DFT results

We ran HISS on interstitial Cu in monoclinic HfO2 (P21/c) (net spin 1 μB at charge +2 and 0 μB at charge +1) (remark: one vibration describes it poorly; the host also self-traps holes; such values missed their lab check) and found that its emission width at 0 K (hole capture at charge +1) is 0.39 eV.